First-principles data

optB86b-vdW on r²SCAN geometries predicts that Os on Si's site in RuSi (space group Pm-3m) (rich limits set by the pure elements or spontaneous vacancies, ignoring other compounds) (remark: not checked against measurements; may not be converged with the cell's size) has a dissolution energy of Os from bulk Os (Ru-rich) of 3.37 eV and a dissolution energy of Os from bulk Os (Si-rich) of 3.97 eV.

HSE06 ΔSCF on r²SCAN+rVV10 geometries predicts that a surface O atom (bonded to Ga and Zn, and to Ta of the adsorbate; 0.9 Å below the adsorbate-free surface's top heavy atom) beside the adsorbed product of the step O-Ta(NtBu)(NEt2)2* + H2O → O-Ta(NtBu)(NEt2)(OH)* + HNEt2 (earlier: Ta(NtBu)(NEt2)3 binds at O-H and loses NEt2 as HNEt2) on InGaZnO₄ (amorphous, 6.9 surface OH per nm²) (at a coverage of 0.86/nm²) (remark: its lab check passed, but had no case like this; one small patch, and a learned potential made the glass; the surface is metastable, as it has a lower form; the product may have lower forms) has an O 1s core ionization energy (relative to the vacuum level of the surface with no adsorbate, calibrated using one experimental peak) of 534.72 eV and a binding energy offset of the oxygen 1s photoemission peak from the substrate's own peak of 0.18 eV.

r²SCAN with semicore states gives a Ga atom (bonded to 5 O at 1.88 to 2.16 Å) in amorphous In-Ga-Zn-O (In:Ga:Zn = 2:1:1) (pristine, quenched model 8) (remark: such values missed their lab check; a learned potential made the glass) a C_Q(⁷¹Ga) of 12.4 MHz.

GGA-PBEsol gives brittle cleavage on a (0001) plane containing an interstitial helium layer in hexagonal Co (space group P6₃/mmc, #194) (He coverage 4.78 atoms nm⁻² or 1 per 4 primitive 1×1 cells, no net cell charge, cleavage through a 1.98 Å interlayer gap) (remark: not checked against measurements) a segregation energy per He atom from the bulk to the relaxed fracture surface (negative for an embrittler) of -4.81 eV, a relative change in relaxed work of separation with respect to the pure crystal of -72.7 % and a relaxed cleavage energy (sum over both faces) of 1.386 J m-2.